DFT results

Compound	Case	Functional	N-H distance of the newly formed bond in the product [Å]
beta-Si₃N₄ (0001) surface bearing 6.0 NH₂ and 6.0 NH per nm²	etch step (*N)Si(OH)3 + HF(g) → *NH + SiF(OH)3(g) (HF breaking the last Si-N back bond; once the site has reacted with 2 H2O), in-plane supercell area: 1.50 nm2	r2SCAN+rVV10	1.01